formula; symmetry; theory; result
CrFeIr; P6̄m2; DFT-r2SCAN; "mean Bader charge (Cr) 0.78 e; mean Bader charge (Fe) 0.35 e; mean Bader charge (Ir) -1.13 e"
TiIrSe₄; C2/m; r2SCAN+rVV10; "mean Bader charge (Ti) 1.69 e; mean Bader charge (Ir) 0.22 e; mean Bader charge (Se) -0.48 e"
LiAsF₆·H₂O; Imma; DFT-r2SCAN; "mean Bader charge (Li) 0.92 e; mean Bader charge (H) 0.63 e; mean Bader charge (As) 3.28 e; mean Bader charge (O) -1.24 e; mean Bader charge (F) -0.70 e"
C₁₆H₁₅N₅O; P1̄; r2SCAN+rVV10; "mean Bader charge (C) 0.21 e; mean Bader charge (H) 0.07 e; mean Bader charge (O) -1.25 e; mean Bader charge (N) -0.65 e"
Na₆RhF₁₂; P1̄; DFT-r2SCAN; "mean Bader charge (Na) 0.91 e; mean Bader charge (Rh) 2.22 e; mean Bader charge (F) -0.64 e"
Sr₄Ni₃O₉; P321; r2SCAN+U; "mean Bader charge (Sr) 1.61 e; mean Bader charge (Ni) 1.40 e; mean Bader charge (O) -1.19 e"
Ba₂CoWO₆; Fm3̄m; r2SCAN+U; "mean Bader charge (Ba) 1.60 e; mean Bader charge (Co) 1.44 e; mean Bader charge (W) 3.14 e; mean Bader charge (O) -1.30 e"
C₁₂H₁₈Br₆; P1̄; r2SCAN+rVV10; "mean Bader charge (C) 0.01 e; mean Bader charge (H) 0.05 e; mean Bader charge (Br) -0.17 e"
V₂MnCoIr₂Ga₂; P4̄m2; DFT-r2SCAN; "mean Bader charge (V) 1.12 e; mean Bader charge (Mn) 0.35 e; mean Bader charge (Co) -0.08 e; mean Bader charge (Ir) -1.62 e; mean Bader charge (Ga) 0.36 e"
Ti₂S; Pnnm; DFT-r2SCAN; "mean Bader charge (Ti) 0.85 e; mean Bader charge (S) -1.71 e"
Ga₄GeSb₂Se; I4̄2m; r2SCAN+rVV10; "mean Bader charge (Ga) 0.49 e; mean Bader charge (Ge) -0.35 e; mean Bader charge (Sb) -0.40 e; mean Bader charge (Se) -0.80 e"
Cu2C5NH4SCl; Pc; DFT-r2SCAN; "mean Bader charge (N) -1.32 e; mean Bader charge (H) 0.08 e; mean Bader charge (Cu) 0.58 e; mean Bader charge (C) 0.17 e; mean Bader charge (S) -0.37 e; mean Bader charge (Cl) -0.66 e"
Rb₃V₂Cl₂F₅; I4/mmm; r2SCAN+U; "mean Bader charge (Rb) 0.87 e; mean Bader charge (V) 1.60 e; mean Bader charge (Cl) -0.80 e; mean Bader charge (F) -0.84 e"
HfZr4O; C2/c; DFT-r2SCAN; "mean Bader charge (Hf) -0.47 e; mean Bader charge (Zr) 0.49 e; mean Bader charge (O) -1.50 e"
Zr₆MnSi₂; P6̄2m; DFT-r2SCAN; "mean Bader charge (Zr) 0.99 e; mean Bader charge (Mn) -1.95 e; mean Bader charge (Si) -2.01 e"
YbPtO₃; Cmcm; DFT-r2SCAN; "mean Bader charge (Yb) 1.95 e; mean Bader charge (Pt) 1.32 e; mean Bader charge (O) -1.09 e"
La₂ScGaO₆; P2₁/c; DFT-r2SCAN; "mean Bader charge (La) 2.14 e; mean Bader charge (Sc) 2.06 e; mean Bader charge (Ga) 1.99 e; mean Bader charge (O) -1.39 e"
Li6Mn5O10; Cm; r2SCAN+U; "mean Bader charge (Li) 0.89 e; mean Bader charge (Mn) 1.71 e; mean Bader charge (O) -1.39 e"
C₅H₆IN₃O₂; P2₁2₁2₁; r2SCAN+rVV10; "mean Bader charge (C) 0.43 e; mean Bader charge (H) 0.31 e; mean Bader charge (O) -0.51 e; mean Bader charge (N) -0.77 e; mean Bader charge (I) -0.70 e"
PuCl₂F₂; Cmmm; r2SCAN+rVV10; "mean Bader charge (Pu) 2.46 e; mean Bader charge (Cl) -0.59 e; mean Bader charge (F) -0.64 e"
WMo2Ru5; Fmm2; DFT-r2SCAN; "mean Bader charge (W) 0.79 e; mean Bader charge (Mo) 0.68 e; mean Bader charge (Ru) -0.43 e"
PrMgNi₄H₄; Pmn2₁; DFT-r2SCAN; "mean Bader charge (Pr) 1.57 e; mean Bader charge (Mg) 1.58 e; mean Bader charge (Ni) -0.32 e; mean Bader charge (H) -0.47 e"
ScPdSi₂; Cmcm; DFT-r2SCAN; "mean Bader charge (Sc) 1.59 e; mean Bader charge (Pd) -1.34 e; mean Bader charge (Si) -0.13 e"
C13H21NaO4; P1; r2SCAN+rVV10; "mean Bader charge (Na) 0.89 e; mean Bader charge (H) 0.13 e; mean Bader charge (C) 0.12 e; mean Bader charge (O) -1.29 e"